| Compound | Case | Functional | Remark | Result |
|---|---|---|---|---|
| a-Rh80O20 | quenched from the melt, no thermal motion | PBEsol + Kubo-Greenwood | the same calculation in r2SCAN missed its lab check on glasses; a learned potential made the glass | residual resistivity 93.1 μΩ cm |
| Ta(NtBu)(NEt2)3 adsorbed on bare TiN(100) | molecularly adsorbed at 0.56 per nm² | rev-vdW-DF2 | the same calculation in r2SCAN+rVV10 missed its lab check | electronic adsorption energy ΔE_ads, exothermic negative -1.27 eV |